DFT results

W2Ru6AlGa3 [I4mm]
functional: DFT (PBEsol)
B0: 249 GPa

In3GaAlP5 [R3m]
functional: PET-OMAD-S (machine-learned potential)
B0: 70 GPa

Sr3La3P3TeSe2 [Cm]
functional: DFT (PBEsol)
B0: 55 GPa

trigonal MoV2TiN4 [P3m1]
functional: DFT (PBEsol)
B0: 341 GPa

Ba2Ta2Se2OF2 [I4/mmm]
functional: hybrid DFT (HSE06)
B0: 84 GPa

tetragonal CuPdHfSi2 [I-4m2]
functional: MACE-MPA-0 (machine-learned potential)
B0: 165 GPa

tetragonal RuV2 [P4/mmm]
functional: SevenNet-l3i5 (machine-learned potential)
B0: 236 GPa

La2W4Si3GeC2 [I4mm]
functional: DFT (PBEsol)
B0: 189 GPa

rhombohedral SnCaTe2 [R-3m]
functional: DFT (PBEsol)
B0: 43 GPa

orthorhombic Sn5Ag [Cmmm]
functional: PET-OMat-S (machine-learned potential)
B0: 51 GPa

tetragonal Cu2MgS2Se [I-4m2]
functional: DFT (PBEsol)
B0: 76 GPa

hexagonal GaFe [P6/mmm]
functional: HISS
remark: doubtful
B0: 93 GPa

ScAgS2 [P3m1]
functional: DFT (PBEsol)
B0: 80 GPa

Hf2VN3 [Immm]
functional: DFT (PBEsol)
B0: 265 GPa

Ca4CuZn [P4/mmm]
functional: PET-OMat-S (machine-learned potential)
B0: 25 GPa

hexagonal Sc2HfB6 [P6/mmm]
functional: DFT (PBEsol)
B0: 221 GPa

rhombohedral Zn2Hg2BeTe5 [R3m]
functional: DFT (PBEsol)
B0: 47 GPa

tetragonal ordered Cd0.5Hg0.5Te [I-42d]
functional: PET-OMAD-S (machine-learned potential)
B0: 39 GPa

cubic GaSc3N [Pm-3m]
functional: DFT (PBEsol)
B0: 120 GPa

trigonal Sc2N [P-3m1]
functional: DFT (PBEsol)
B0: 101 GPa

tetragonal Nb2Ti2C3 [I4/mmm]
functional: PET-OMat-S (machine-learned potential)
B0: 212 GPa

orthorhombic Nb2TaN5 [Cmc21]
functional: PET-OMat-S (machine-learned potential)
B0: 214 GPa

trigonal SrBa2As2 [P-3m1]
functional: DFT (PBEsol)
B0: 34 GPa

tetragonal CuPdLa2 [P4/mmm]
functional: DFT (PBEsol)
B0: 66 GPa

orthorhombic V2HfTaN4 [Pmm2]
functional: MACE-MPA-0 (machine-learned potential)
B0: 301 GPa

monoclinic Ag2CuPd3O6 [P2/m]
functional: hybrid DFT (HSE06)
B0: 146 GPa

tetragonal ordered Mg0.75Cd0.125Zn0.125 [I4/mmm]
functional: DFT (PBEsol)
B0: 43 GPa

BaMgCu2 [R-3m]
functional: MACE-MPA-0 (machine-learned potential)
B0: 32 GPa

cubic NbRhBa2O6 [Fm-3m]
functional: DFT (r2SCAN)
B0: 176 GPa

orthorhombic ZnY2Sb [Amm2]
functional: DFT (PBEsol)
B0: 74 GPa

cubic InBa3O [Pm-3m]
functional: BEEF-vdW
B0: 31 GPa

rhombohedral Sn3WHf2 [R-3m]
functional: hybrid DFT (HSE06)
B0: 134 GPa